First-principles data

A15 Ta3Au in Pm-3n
functional: PET-OMAD-S (machine-learned potential)
ΔE_f: -0.08 eV atom⁻¹